DFT results

NaPdPS₄ [I4/mcm] by DFT (r2SCAN) => highest longitudinal-optic (LO) polar mode frequency 612 cm⁻¹
Sr₂Zn(BO₃)₂ [C2/m] by DFT (r2SCAN) => highest longitudinal-optic (LO) polar mode frequency 1387 cm⁻¹
Cu₂MgSnS₄ [I4̄2m] by DFT (r2SCAN) => highest longitudinal-optic (LO) polar mode frequency 370 cm⁻¹
GaVF₄ [C2/c] by r2SCAN+U and HSE06 => highest longitudinal-optic (LO) polar mode frequency 625 cm⁻¹
MnCr₂SnO₆ [R3] by r2SCAN+U and HSE06 => highest longitudinal-optic (LO) polar mode frequency 704 cm⁻¹
ZnSn₂O₅ [Cmcm] by DFT (r2SCAN) => highest longitudinal-optic (LO) polar mode frequency 748 cm⁻¹
Y₅ScN₆ [C2/m] by DFT (r2SCAN) => highest longitudinal-optic (LO) polar mode frequency 575 cm⁻¹
Co₂(OH)₃Cl [C2/m] by r2SCAN+U and HSE06 => highest longitudinal-optic (LO) polar mode frequency 3739 cm⁻¹
Bi4Nb2O11 [P-1] by DFT (r2SCAN) => highest longitudinal-optic (LO) polar mode frequency 847 cm⁻¹
BaAu2GeSe2S2 [C2] by r2SCAN and r2SCAN+rVV10 => highest longitudinal-optic (LO) polar mode frequency 378 cm⁻¹
RhPS [Pca2₁] by DFT (r2SCAN) => highest longitudinal-optic (LO) polar mode frequency 483 cm⁻¹
Sr3CaO4 [Pm-3m] by DFT (r2SCAN) => highest longitudinal-optic (LO) polar mode frequency 494 cm⁻¹
Cd₂ZnTe₃ [Cc] by r2SCAN and r2SCAN+rVV10 => highest longitudinal-optic (LO) polar mode frequency 190 cm⁻¹
ordered Sr₁.₅Ca₀.₅Ge [Ibam] by DFT (r2SCAN) => highest longitudinal-optic (LO) polar mode frequency 207 cm⁻¹
Cu3TaTe2Se2 [Cmm2] by r2SCAN and r2SCAN+rVV10 => highest longitudinal-optic (LO) polar mode frequency 279 cm⁻¹
Sr₆Se₅ [C2/m] by r2SCAN and r2SCAN+rVV10 => highest longitudinal-optic (LO) polar mode frequency 188 cm⁻¹
patronite VS4 [C2/c] by r2SCAN+rVV10 and PBEsol+U => highest longitudinal-optic (LO) polar mode frequency 566 cm⁻¹
Ga2SiSe [I-42d] by DFT (r2SCAN) => highest longitudinal-optic (LO) polar mode frequency 416 cm⁻¹
CaSb₂F₈ [C2/m] by r2SCAN and r2SCAN+rVV10 => highest longitudinal-optic (LO) polar mode frequency 602 cm⁻¹
BaCaZnSe3 [Cmcm] by r2SCAN and r2SCAN+rVV10 => highest longitudinal-optic (LO) polar mode frequency 260 cm⁻¹
Cu₂SiSe₂S [Cmc2₁] by DFT (r2SCAN) => highest longitudinal-optic (LO) polar mode frequency 464 cm⁻¹
SrW₂O₆ [C2/m] by r2SCAN+U and HSE06 => highest longitudinal-optic (LO) polar mode frequency 772 cm⁻¹
La4MnOSe6 [P63mc] by r2SCAN and HSE06 => highest longitudinal-optic (LO) polar mode frequency 369 cm⁻¹
Cu₂ZnSiTe₂S₂ [Fmm2] by DFT (r2SCAN) => highest longitudinal-optic (LO) polar mode frequency 444 cm⁻¹
BaAgNiF₆ [C2] by r2SCAN+U and HSE06 => highest longitudinal-optic (LO) polar mode frequency 488 cm⁻¹
Mn₃SiO₄F₂ [Pnma] by r2SCAN+U and HSE06 => highest longitudinal-optic (LO) polar mode frequency 1012 cm⁻¹
Cs₂Cd(SeO₃)₂ [R3̄m] by DFT (r2SCAN) => highest longitudinal-optic (LO) polar mode frequency 801 cm⁻¹
YScO₂Te [P2₁/m] by DFT (r2SCAN) => highest longitudinal-optic (LO) polar mode frequency 603 cm⁻¹
EuBi₂O₄Cl [P4/mmm] by r2SCAN and HSE06 => highest longitudinal-optic (LO) polar mode frequency 537 cm⁻¹
SrMoO₄ [P2₁/c] by DFT (r2SCAN) => highest longitudinal-optic (LO) polar mode frequency 938 cm⁻¹
Mg₂In₂SeS₄ [P3̄m1] by r2SCAN and r2SCAN+rVV10 => highest longitudinal-optic (LO) polar mode frequency 405 cm⁻¹
TiGe2O6 [C2/c] by DFT (r2SCAN) => highest longitudinal-optic (LO) polar mode frequency 995 cm⁻¹